First-principles data

Crystal  Space group  System  Functional  Remark  Result
O-terminated TiN(111) (1 ML of O on the sites of the next N layer, with H on one third of the O atoms)  -  O atom (bonded to Ru, and to Ti of the surface; one of 2 alike) of intact adsorbed RuO4, surface coverage 1.08 nm⁻²  PBEsol ΔSCF on r2SCAN+rVV10 geometries  not checked against measurements; an idealized termination; partly dissociated, with a bond stretched by over 18%; a bond of the surface opens  O 1s core-level shift (CLS) from O bound to Ru in gas-phase RuO4 after conversion to the vacuum scale by adding the adsorbate-free surface's work function -5.74 eV
amorphous indium gallium zinc oxide with an atomic ratio of In:Ga:Zn = 1:1:4  -  O atom (neighbours Ga at 1.82 Å (which has 4 O), Zn at 1.92 Å (4 O), In at 2.15 Å (4 O); 2.68 Å from the defect) at an O vacancy (charge +2; the missing O was bonded to 2 Ga and 1 Zn; nearest metals Zn at 2.6 Å, Ga at 3.0 Å, Zn at 3.1 Å, Ga at 3.1 Å and In at 3.1 Å)  LAK ΔSCF on r2SCAN geometries  not checked against measurements; a learned potential made the glass; includes a lasting rearrangement of the glass; without the cell's charged background, about 0.2 eV higher per unit of positive charge  O 1s binding energy relative to the average for oxygen in the defect-free film 0.23 eV
4H-SiC  P63mc  As on Si's site next to O on C's site, 4H polytype, charge +1, on the C site with 4 Si at 1.88 to 1.90 Å and the Si site with 4 C at 1.88 to 1.89 Å, atom: O with 3 Si at 1.78 to 1.83 Å, part of the defect  PBEsol ΔSCF on r2SCAN geometries  such values missed their lab check  O 1s core-level shift with respect to O_C in the +2 charge state -1.18 eV
TiN(001)/monoclinic HfO2(010)/TiN(001) capacitor with excess oxygen (3.7 atoms/nm²)  -  O atom (bonded to 3 Hf at 2.00 to 2.18 Å; 4.3 Å into the monoclinic HfO2(010) from the electrode's outer plane) in a stack  LAK ΔSCF on r2SCAN geometries  atoms' shifts narrowly missed their lab check; one small model of the interface; the shift's zero is unsure by a few tenths of an eV  O 1s BE shift (reference: mean peak position in monoclinic HfO2(010), 3–5.5 Å from the metal) -0.31 eV
amorphous In-Zn-O with In:Zn = 1:3  -  O atom (neighbours In at 2.11 Å (which has 5 O), In at 2.16 Å (6 O), In at 2.23 Å (6 O), Zn at 2.26 Å (4 O), Zn at 2.34 Å (5 O); 2.33 Å from the defect) at interstitial H (charge -1; as H on metal; nearest metals Zn at 1.7 Å, Zn at 1.7 Å, In at 2.6 Å, Zn at 2.8 Å and Zn at 3.0 Å)  r2SCAN ΔSCF  not checked against measurements; a learned potential made the glass; usually not the lowest form at this charge; includes a lasting rearrangement of the glass; without the cell's charged background, about 0.2 eV higher per unit of positive charge  O 1s binding energy relative to the average for oxygen in the defect-free film -0.48 eV
InGaZnO4 (amorphous, low density, 5.24 g/cm³)  -  O atom (neighbours Ga at 1.86 Å (which has 4 O), Ga at 1.92 Å (5 O), In at 2.09 Å (4 O); 2.96 Å from the defect) at an O vacancy holding one H (charge +1; as H on metal; the missing O was bonded to 2 In and 2 Zn; nearest metals Zn at 1.7 Å, In at 2.3 Å, Zn at 2.4 Å, In at 2.8 Å and Zn at 4.3 Å)  r2SCAN ΔSCF  not checked against measurements; a learned potential made the glass; includes a lasting rearrangement of the glass; without the cell's charged background, about 0.2 eV higher per unit of positive charge  O 1s binding energy relative to the average for oxygen in the defect-free film -0.27 eV
hydroxylated α-Al2O3(0001) slab carrying 15.3 bridging OH groups per square nanometer of surface  -  O atom (in C2H6AlO; bonded to H and Al; accepting an H bond from O) of the adsorbed product of the step O-AlEt2* + H2O → O-AlEt(OH)* + C2H6 (earlier: AlEt3 monomer binds at O-H and loses Et as C2H6), surface coverage 0.73 nm⁻²  HSE06 ΔSCF on r2SCAN+rVV10 geometries  not checked against measurements; the product may have lower forms  XPS chemical shift of O 1s vs. O bonded to 2 H in H2O(g) -4.09 eV
amorphous In-Ga-Zn oxide (In:Ga:Zn = 2:2:1)  -  O atom (of a hydroxyl; neighbours Ga at 1.87 Å (which has 4 O), In at 2.21 Å (5 O); H at 0.978 Å; 0.98 Å from the defect) at interstitial H (charge -1; as a hydroxyl; nearest metals Ga at 2.5 Å, In at 2.7 Å, Ga at 3.2 Å, In at 3.2 Å and Ga at 3.5 Å)  LAK ΔSCF on r2SCAN geometries  a learned potential made the glass; it may ionize in a larger cell; metals trap two of the electrons, and in HSE06 such forms are almost never as stable as charge +1; includes a lasting rearrangement of the glass; without the cell's charged background, about 0.2 eV higher per unit of positive charge  O 1s binding energy relative to the average for oxygen in the defect-free film 1.68 eV
amorphous Al2O3 on single-layer WSe2  -  O atom (bonded to 1 H at 0.97 Å and 2 Al at 1.84 to 1.96 Å; 1.3 Å into the amorphous Al2O3 from the interface) in a stack  PBEsol ΔSCF on HSE06+D3(BJ) geometries  atoms' shifts narrowly missed their lab check; one small model of the interface  O 1s XPS peak shift towards higher binding energy from the average position inside the amorphous Al2O3 1.31 eV; initial-state contribution to the O 1s core-level shift relative to the mean line inside the amorphous Al2O3 1.18 eV; screening contribution to the O 1s binding energy shift relative to the average in the amorphous Al2O3 interior 0.13 eV
amorphous InGa3Zn2O8 with an amorphous Al2O3 overlayer  -  O atom (bonded to 1 Al at 1.74 Å, 1 Ga at 1.85 Å and 1 Zn at 2.01 Å; 4.0 Å from the defect's centre; 1.1 Å into the amorphous InGa3Zn2O8 from the interface) at an O vacancy with added 2 H (charge +4; 1.1 Å into the amorphous Al2O3 from the interface) in a stack  r2SCAN ΔSCF on HSE06 geometries  atoms' shifts narrowly missed their lab check; one small model of the interface; includes a wider rearrangement of the stack; atoms move off their sites; the passivant doesn't stay bonded at the defect  O 1s CLS vs. mean BE inside defect-free a-InGa3Zn2O8 0.73 eV
amorphous In-Zn-O with In:Zn = 1:2  -  O atom (neighbours Zn at 1.91 Å (which has 3 O), Zn at 1.92 Å (4 O), Zn at 2.05 Å (4 O), In at 2.13 Å (6 O); 2.56 Å from the defect) at an O vacancy holding one H (charge +1; as H on metal; the missing O was bonded to 2 In and 2 Zn; nearest metals Zn at 1.9 Å, In at 2.1 Å, In at 2.3 Å, Zn at 2.9 Å and Zn at 3.5 Å)  r2SCAN ΔSCF  not checked against measurements; a learned potential made the glass; without the cell's charged background, about 0.2 eV higher per unit of positive charge  O 1s binding energy relative to the average for oxygen in the defect-free film 0.32 eV
Al2O3/Al0.25Ga0.75N(0001)  -  O atom (bonded to 3 Al at 1.82 to 1.91 Å; 5.2 Å from the defect's centre; 1.4 Å into the amorphous Al2O3 from the interface at the N face (000-1) of Al0.25Ga0.75N) at an O vacancy (charge +2; 2.9 Å into the amorphous Al2O3 from the interface at the N face (000-1) of Al0.25Ga0.75N) in a stack  PBEsol ΔSCF on HSE06 geometries  atoms' shifts narrowly missed their lab check; one small model of the interface; the glass has partly ordered; includes a wider rearrangement of the stack; atoms move off their sites  O 1s BE shift vs. the same atom without the defect 2.72 eV; O 1s initial-state shift referenced to the same atom without the defect 2.74 eV; O 1s ΔBE, final-state part (with defect minus without, same atom) -0.02 eV
amorphous In-Ga-Zn oxide (In:Ga:Zn = 4:1:1)  -  O atom (neighbours Ga at 1.82 Å (which has 4 O), Zn at 1.85 Å (4 O), In at 2.22 Å (4 O); 3.37 Å from the defect) at an O vacancy (charge 0; the missing O was bonded to 3 In and 1 Ga; nearest metals Ga at 1.5 Å, In at 1.8 Å, In at 2.3 Å, In at 2.8 Å and In at 3.8 Å)  HSE06 ΔSCF on r2SCAN geometries  not checked against measurements; a learned potential made the glass  O 1s binding energy relative to the average for oxygen in the defect-free film 0.12 eV
HfZrO4  Pc, #7  V(O)–N(O) center, polar orthorhombic phase, Hf and Zr in alternate (001) planes, charge -1, on the O site with 2 Hf at 2.12 to 2.24 Å and 2 Zr at 2.15 to 2.26 Å and the O site with 2 Hf at 2.13 to 2.25 Å and 2 Zr at 2.13 to 2.26 Å, atom: O with 2 Zr at 2.10 to 2.15 Å and 1 Hf at 2.12 Å, 4.3 Å from the defect  PBEsol ΔSCF on r2SCAN geometries  such values missed their lab check  O 1s binding energy shift with respect to the corresponding site in the pristine bulk -0.29 eV; O 1s core-level binding energy shift relative to the average over O sites in the perfect crystal -0.51 eV
Al2O3 on GaN(0001)  -  O atom (bonded to 3 Al at 1.74 to 1.88 Å; 2.7 Å from the defect's centre; 2.9 Å into the amorphous Al2O3 from the interface at the Ga face (0001) of GaN) at an O vacancy (charge 0; 4.8 Å into the amorphous Al2O3 from the interface at the Ga face (0001) of GaN) in a stack  r2SCAN ΔSCF on HSE06 geometries  atoms' shifts narrowly missed their lab check; one small model of the interface; the glass has partly ordered  O 1s BE shift vs. the same atom without the defect -0.28 eV
amorphous indium gallium zinc oxide with an atomic ratio of In:Ga:Zn = 1:3:6  -  O atom (neighbours Ga at 1.88 Å (which has 4 O), Zn at 1.98 Å (4 O), Zn at 2.10 Å (4 O), In at 2.25 Å (5 O)), defect-free, melt-quenched sample 2  HSE06 ΔSCF on r2SCAN geometries  not checked against measurements; a learned potential made the glass  O 1s binding energy relative to the average for oxygen in the defect-free film 0.49 eV
hydroxylated (-111) face of monoclinic-phase HfO2 bearing 2.3 terminal and 2.3 bridging OH groups per square nanometer  -  O atom (bonded to 2 H, and to Hf of the surface; donating an H bond to O) of intact adsorbed H2O, surface coverage 0.76 nm⁻²  PBEsol ΔSCF on r2SCAN+rVV10 geometries  not checked against measurements  XPS chemical shift of O 1s vs. O bonded to 2 H in H2O(g) -1.55 eV
amorphous SiO2 layer between (0001)-oriented ruthenium electrodes with an additional 1.1 oxygen atoms per square nanometre  -  O atom (bonded to 2 Si at 1.66 to 1.67 Å and 1 Ru at 2.44 Å; 2.5 Å into the amorphous SiO2 from the electrode's outer plane) in a stack  r2SCAN ΔSCF  atoms' shifts narrowly missed their lab check; one small model of the interface; the shift's zero is unsure by a few tenths of an eV  O 1s core-level shift with respect to the mean binding energy in a-SiO2 3–5.5 Å from the metal -0.09 eV
clean (010) surface of β-Ga2O3  -  O atom (in C5HF6O2; bonded to C; accepting an H bond from O) of reacted hexafluoroacetylacetone (enol) (split into C5HF6O2 (on Ga and O) and H (on O)), surface coverage 0.73 nm⁻²  HSE06 ΔSCF on r2SCAN+rVV10 geometries  not checked against measurements; the surface is metastable, as it has a lower form; other products may be lower  core-level O 1s binding-energy shift (relative to O bonded to C in gaseous Hhfac) -1.28 eV
amorphous Al2O3 layer contacted on both sides by Mo(110)  -  O atom (bonded to 2 Al at 1.67 to 1.70 Å with an angle of 149°; 5.4 Å into the amorphous Al2O3 from the electrode's outer plane) in a stack  PBEsol ΔSCF on r2SCAN geometries  atoms' shifts narrowly missed their lab check; one small model of the interface; the stack has a lower, rebuilt form; the shift's zero is unsure by a few tenths of an eV  O 1s core-level shift with respect to the mean binding energy in a-Al2O3 3–5.5 Å from the metal -0.76 eV; initial-state part of the O 1s XPS chemical shift, measured from the mean peak position 3–5.5 Å away from the metal in the amorphous Al2O3 -1.17 eV; final-state part of the O 1s CLS (vs. a-Al2O3 mean, 3–5.5 Å from the metal) 0.41 eV
bare Cu(111)  -  O atom (bonded to O, and to 2 Cu of the surface; one of 2 alike) of intact adsorbed O3, coverage 1.14 per nm²  PBEsol ΔSCF on r2SCAN+rVV10 geometries  not checked against measurements; at best metastable, as a reacted form is lower  O 1s binding energy shift relative to O bonded to O in gas-phase O3, after adding the work function of the adsorbate-free surface -5.89 eV
HfSiO4  I4_1/amd, #141  H(i)–V(Si) center, charge -3, atom: O with 1 H at 0.98 Å and 2 Hf at 2.04 to 2.16 Å, 1.0 Å from the defect  r2SCAN ΔSCF  such values missed their lab check  O 1s BE shift vs. pristine crystal -1.19 eV; initial-state O 1s binding-energy shift with respect to the pristine crystal -1.29 eV; core-hole screening component of the oxygen 1s XPS chemical shift vs. the defect-free crystal 0.10 eV
α-quartz SiO2  P3221  As on Si's site, charge -1, atom: O with 1 Si at 1.57 Å and 1 As at 1.94 Å, 1.9 Å from the defect  PBEsol ΔSCF on r2SCAN geometries  such values missed their lab check  O 1s BE shift vs. pristine crystal -3.12 eV
GaN/SiO2 heterostructure formed on the polar surfaces of GaN  -  O atom (bonded to 1 Si at 1.58 Å and 1 Ga at 1.81 Å with an angle of 133°; 2.9 Å from the defect's centre; 3.2 Å into the amorphous SiO2 from the interface at the N face (000-1) of GaN) at interstitial H (charge -1; 4.0 Å into the amorphous SiO2 from the interface at the N face (000-1) of GaN) in a stack  r2SCAN ΔSCF on HSE06 geometries  atoms' shifts narrowly missed their lab check; one small model of the interface; atoms move off their sites; not converged with the cell's size  O 1s BE shift vs. the same atom without the defect -0.55 eV